DFT results

Q: What does r2SCAN+rVV10 give for a Br atom (bonded to Si and Co of the surface; one of 2 alike) of reacted SiBr4 (split into Br2Si (on Co and Si) and 2 × Br (on Co and Si)) on uncovered (111) face of CoSi₂ with a terminal silicon–cobalt–silicon trilayer (at a coverage of 0.91/nm²) (remark: other products may be lower)?
A: The Br(adsorbate)-Si(surface) bond distance is 2.35 Å, the Br(adsorbate)-Co(surface) bond distance is 2.52 Å and the Δz above the uppermost heavy atom of the adsorbate-free surface is 1.8 Å.